Simulation summary

[WC] Li6Cl5Br (space group P2/m, monoclinic): theoretical maximum bandgap in the neighbourhood of the Fermi energy = 5.490 eV, theoretical energy gap between occupied and unoccupied states = 5.490 eV